DFT results

Within rev-vdW-DF2, PtN6H12O4 (C2/m, #12) (remark: doubtful: the cells may be in different spin or electronic states, so their differences needn't come from the stated change) is found to have a computed smallest valence-to-conduction band gap at the same k-point of 0.282 eV.

TaGaBa2O6 (P4/mmm, #123) (+1.2% biaxial strain in the (100) plane) was studied in HSE06@PBE, where its computed smallest valence-to-conduction band gap at the same k-point equals 3.591 eV.

Within PBE, an atomically thin sheet of ordered WS1.5Se0.5 (+4% uniaxial strain along a shortest lattice vector) is found to have a computed smallest valence-to-conduction band gap at the same k-point of 1.535 eV.

AlYO3 (R-3, #148) was studied in HSE06@PBE, where its computed smallest valence-to-conduction band gap at the same k-point equals 6.772 eV.